Calculated properties

Crystal  Case  Functional  Integrated spin magnetization in the atom's Voronoi volume [electrons]
4H-SiC  native C interstitial adjacent to a vanadium-for-Si substitution, 4H polytype, charge 0, spin 1/2, on the quasi-cubic site of Si, about Cs symmetry, nucleus: C with 1 C at 1.34 Å, 1 Si at 1.75 Å and 1 V at 1.87 Å, part of the defect, 1.87 Å from the atom with the most spin  r2SCAN on HSE06 geometries  0.181